## a single Zr adatom on Ru(0001)
r2SCAN+rVV10 results
remark: the program warned about an electronic state
hcp versus fcc hollow energy difference, hcp minus fcc: -0.372 eV